{"formula": "ScPb2TaO6", "sg": "Pmm2", "xc": "GGA-PBE", "formation enthalpy [eV per atom]": -2.36}
{"formula": "normal spinel MnGa2O4", "xc": "PBE+U", "formation enthalpy [eV per atom]": -2.22}
{"formula": "Ge1 Sb2 Te4", "sg": "#166", "xc": "r2SCAN+rVV10", "formation enthalpy [eV per atom]": 0.03, "experiment": "formation enthalpy -79.14 kJ/mol (layered tetradymite-like, 298 K, silver-saturated, extrapolated from 455-505 K, EMF of galvanic cells)"}
{"formula": "Hf3Zr2N5", "sg": "R-3m", "xc": "SCAN", "formation enthalpy [eV per atom]": -1.99}
{"formula": "O6 Pb2 Sn1 Ti1", "sg": "#99", "case": "P4mm symmetry prior to optimization", "xc": "DFT-LDA", "formation enthalpy [eV per atom]": -2.16}
{"formula": "La2 O6 Ti1 Zn1", "sg": "#225", "xc": "MACE-MPA-0 (machine-learned potential)", "formation enthalpy [eV per atom]": -3.02}
{"formula": "Mn1 O4 Rb1 Tl1", "sg": "#1", "xc": "PBE+U", "formation enthalpy [eV per atom]": -1.47}
{"formula": "Al1 Ca1 Cd1", "sg": "#189", "xc": "AM05", "remark": "doubtful: it includes the strain energy of another functional's geometry", "formation enthalpy [eV per atom]": -0.23}
{"formula": "CuFePt2F12", "sg": "P-1", "xc": "GGA-PBE", "formation enthalpy [eV per atom]": -1.55}
{"formula": "Cr1 Mo1 N2", "sg": "#9", "xc": "DFT-LDA", "remark": "doubtful", "formation enthalpy [eV per atom]": -0.88}
{"formula": "Ca2HfZrO6", "sg": "Fm-3m", "xc": "LAK", "formation enthalpy [eV per atom]": -3.52}
{"formula": "Pb1 S1 Te1 Zn1", "sg": "#160", "xc": "DFT-LDA", "remark": "doubtful: it includes the strain energy of another functional's geometry", "formation enthalpy [eV per atom]": -0.35}